## KScF4 [P4/mmm]
PBEsol results
remark: doubtful
mh* (harmonic average over directions): 2.192 m₀

## Y3Si2N3O4 [I-4m2]
r²SCAN+D3(BJ)-ATM results
mh* (harmonic average over directions): 1.000 m₀

## Rb2SeBr4 [I4/mmm]
BLYP results
remark: doubtful
mh* (harmonic average over directions): 8.506 m₀

## BaSrBiTaO6 [Cm]
PBEsol results
mh* (harmonic average over directions): 0.479 m₀
highest Γ-point phonon frequency of the simulation cell: 752.5 cm⁻¹